Simulation summary

crystal & theory & remark & vibrational specific heat (harmonic, T = 100 K) [kJ/(kg K)] & vibrational specific heat (harmonic, T = 150 K) [kJ/(kg K)] & vibrational specific heat (harmonic, T = 200 K) [kJ/(kg K)] & vibrational specific heat (harmonic, T = 250 K) [kJ/(kg K)] & vibrational specific heat (harmonic, T = 300 K) [kJ/(kg K)] & vibrational specific heat (harmonic, T = 400 K) [kJ/(kg K)] \\
\hline
a-SnO$_2$-Al$_2$O$_3$-In$_2$O$_3$ (molar ratio 61.1:24.3:14.6) & r2SCAN+rVV10 & a learned potential made the glass & 0.166 & 0.257 & 0.331 & 0.389 & 0.433 & 0.490 \\